Formula  Space group  Theory  Frequency of the lowest Γ-point optical mode (negative values denote imaginary frequencies) [cm⁻¹]  Orientationally averaged electronic relative permittivity εr,∞  Isotropically averaged refractive index n(λ → ∞)  Refractive index difference ne − no
LiBS2  #122  r2SCAN meta-GGA  165.9  5.097  2.258  0.014